Computed values

Crystal	System	Functional	Remark	Result
fivefold site of ScF3(100)	ligand transfer F* + SiCl3(CH3) → Cl* + SiFCl2(CH3), which hands Cl to a top Sc atom (originally bonded to 5 F), 1.62 nm² cell	RPBE//r²SCAN+rVV10	r2SCAN+rVV10 missed its lab check on barriers; a more strongly bound state lies off this path; the barrier may be largely the molecule's release from another site	effective barrier including desorption, defined as the largest rise from any state to a later state 0.85 eV
inward phosphorus diffusion at CoSi2(111) (Si-terminated)	2.0 P atoms/nm², from its most stable site on the surface to that up to 2.58 Å deep	rev-vdW-DF2	not checked against measurements; the thin clean slab is slightly more stable with its upper planes slid; the saddle leads to a state with a displaced host atom	Ea (overall, without ZPE) 3.20 eV; ZPE(TS) − ZPE(IS) 0 eV